First-principles data

## Hg7Se5Te2 (R3m, rhombohedral), -1.5% equibiaxial strain in (0001)
Stillinger-Weber (force field) results
cell volume per atom: 29.2 Å³/atom

## Bi2RuTiO6 (R-3m, rhombohedral), at 1.5 GPa
DFT-PBEsol results
cell volume per atom: 12.3 Å³/atom